| compound | space group | system | theory | remark | relative energy E_rel with respect to the site most favoured by r2SCAN (F with 6 Nb and 6 N neighbours, host N pushed off its lattice site, no zero-point correction) [eV] |
|---|---|---|---|---|---|
| tetragonal Nb4N3 | I4/mmm | F_i center, a further low-energy site, F surrounded by 6 Nb and 12 N, offset 2.07 Å from the closest undisplaced Nb position | r²SCAN+rVV10 on rescaled r²SCAN geometries | not checked against measurements; the lowest interstitial has a host atom off its site, which may take a high barrier to reach | 0.15 |